Calculated properties

Compound, Space group, Case, Functional, Remark, Result
amorphous In-Ga-Zn oxide (In:Ga:Zn = 5:1:6), -, "O atom (of a hydroxyl; neighbours Zn at 1.96 Å (which has 4 O), Zn at 1.99 Å (4 O), In at 2.18 Å (4 O); H at 1.008 Å; 1.01 Å from the defect) at interstitial H (charge +1; as a hydroxyl; nearest metals Zn at 2.4 Å, Zn at 2.4 Å, In at 2.6 Å, Ga at 2.7 Å and In at 2.9 Å), 1 eV broadening, energy scale calibrated to ZnO's measured peak", LAK with a full core hole on r2SCAN geometries, not checked against measurements; a learned potential made the glass, absorption cross-section at the only O K-edge peak 1.60 Mb
Ga-Zn-O in the amorphous phase (Ga:Zn at. ratio 2:1), -, "O atom (bonded to 2 Ga; to 3 Ga without the defect; 2.61 Å from the defect) at interstitial H (charge +1; as a hydroxyl; nearest metals Ga at 2.4 Å, Ga at 2.4 Å, Ga at 2.6 Å, Ga at 2.9 Å and Ga at 2.9 Å)", LAK on r2SCAN geometries, such values missed their lab check; a learned potential made the glass; includes a lasting rearrangement of the glass, ¹⁷O quadrupole coupling C_Q (eQV_zz/h) -6.56 MHz
reaction Mo(N(CH3)2)4* → Mo(N(CH3)2)3* + N(CH3)2* on Si-terminated tetragonal MoSi2(112) precovered with 4.8 I per nm², -, lateral cell area: 1.65 nm², RPBE//rev-vdW-DF2, "the surface itself rearranges; the layer rearranges into a higher form than its reference, and a lower one may exist; any barrier to entering the layer is left out; only an estimate, as no saddle converged", ETS − E(gas-phase reactant) 2.72 eV
amorphous SiO_x (x = 1.5) in a supercell of composition Si44O66, -, "one NH3 molecule, at one cell's bottleneck, in a ring of 7 Si and 5 O atoms, centred 1.57 Å from the nearest atom of the undisturbed glass, closest contact H to O 1.80 Å", r2SCAN+rVV10, "not checked against measurements; the glass is a bond-switching model; for the intact gas, which may also react with the glass; a lower path may be missing", "gas permeation barrier, taken as the maximum insertion energy along the easiest path through the glass with respect to the free gas 0.84 eV; percolation barrier for diffusion through the glass, measured from the deepest site 1.52 eV; ZPE correction to the permeation barrier 0.18 eV"
TaN, P-6m2, "P trapped at a vacancy of Ta, P next to 2 N, including the vacancy's formation, P taken from P2 gas, removed Ta referred to the pure element", PBEsol on rescaled r2SCAN geometries, not checked against measurements, dissolution energy neglecting zero-point vibrations 3.64 eV; energy of dissolution (r2SCAN ZPVE included) 3.66 eV
baddeleyite (ZrO2), -, "defect pair of Ga at the Zr position and Nb at the Zr position, energetically preferred configuration in each charge state", HSE06, the supercell may bias an open shell's anisotropy; not checked against measurements, "change in formation energy per unit tensile biaxial strain in the (001) plane for charge state -1 with the Fermi level at the valence band maximum 128 meV/%; slope of defect formation energy vs. tensile strain, uniaxial stress along [100], charge -1, Fermi level at the valence band edge 1 meV/%"
amorphous In-Ga-Zn oxide (In:Ga:Zn = 1:1:2), -, "O atom (bonded to 1 In, 1 Ga and 2 Zn; 2.70 Å from the defect) at an O vacancy (charge +2; the missing O was bonded to 2 In, 1 Ga and 1 Zn; nearest metals In at 2.3 Å, Zn at 2.5 Å, Ga at 2.8 Å, In at 2.8 Å and Ga at 3.0 Å)", r2SCAN, "not checked against measurements; a learned potential made the glass; without the cell's charged background, about 0.2 eV higher per unit of positive charge; with the core hole its sign may differ", "ΔEB(O 1s, initial state) with respect to the pristine-film O average 0.86 eV; initial-state O 1s core-level binding energy shift relative to the same atom in the defect-free structure 0.48 eV"
"fluorinated (111) surface of cubic bixbyite In2O3, 3.4 F atoms/nm²", -, "ligand transfer F* + AlCl(CH3)2 → CH3* + AlFCl(CH3), which hands CH3 to a top In atom (originally bonded to 3 O and 3 F), A = 1.78 nm² per surface cell", rev-vdW-DF2//r2SCAN+rVV10, r2SCAN+rVV10 missed its lab check on barriers; a higher saddle may lie on the way; the barrier may be largely the molecule's release from another site; the reagent may bind far more strongly at the surface's O, intrinsic activation energy (relative to the adsorbed reactant) 1.60 eV; overall barrier including desorption (largest rise from any state to a later one) 2.58 eV